BeCu2Cl4 [I-42m], at 8 GPa by HSE03 (remark: without LO-TO splitting) -> highest optical phonon frequency at Γ 597 cm⁻¹
RbYS2 [P63/mmc, no. 194], (10-10) plane strained biaxially by +2.25% by DFT-PBEsol (remark: without LO-TO splitting) -> highest optical phonon frequency at Γ 302 cm⁻¹
stannite copper cadmium tin selenide [I-42m, no. 121], (100) plane strained biaxially by -1.2% by DFT-r2SCAN (remark: without LO-TO splitting) -> highest optical phonon frequency at Γ 231 cm⁻¹
ordered In0.5Ga0.5P0.5Sb0.5 [Pmm2, no. 25], uniaxial strain ε = +1.5% along [100] by DFT-HSE06 (remark: without LO-TO splitting) -> highest optical phonon frequency at Γ 319 cm⁻¹
Ba2HgAuAs2 [P-6m2, no. 187] by DFT-r2SCAN (remark: without LO-TO splitting) -> highest optical phonon frequency at Γ 138 cm⁻¹
copper(III) fluoride [R-3c, no. 167], (10-10) plane strained biaxially by +1.2% by WC (remark: doubtful: the pseudopotential, basis or grid may have caused an error; without LO-TO splitting) -> highest optical phonon frequency at Γ 540 cm⁻¹
Na3Ta2BiO9 [P-3m1, no. 164] by MACE-MPA-0 (machine-learned potential) (remark: without LO-TO splitting) -> highest optical phonon frequency at Γ 881 cm⁻¹
ordered GaP0.2As0.2Sb0.6 [R3m, no. 160], under biaxial strain of +1.6% in the (10-10) plane, other dimensions fixed by PET-OMAD-S (machine-learned potential) (remark: without LO-TO splitting) -> highest optical phonon frequency at Γ 325 cm⁻¹
Hf3SnO8 [C2/m, no. 12] by DFT-PBEsol (remark: without LO-TO splitting) -> highest optical phonon frequency at Γ 772 cm⁻¹
FrK2F3 [P-3m1, no. 164] by PET-MAD-S 1.6 (machine-learned potential) (remark: without LO-TO splitting) -> highest optical phonon frequency at Γ 249 cm⁻¹
MgAl8 [I4/mmm, no. 139] by DFT-HSE06 (remark: without LO-TO splitting) -> highest optical phonon frequency at Γ 294 cm⁻¹
ordered Sn0.9Si0.1 [R3m, no. 160], (0001) plane strained biaxially by +3% by PET-MAD-S 1.6 (machine-learned potential) (remark: without LO-TO splitting) -> highest optical phonon frequency at Γ 308 cm⁻¹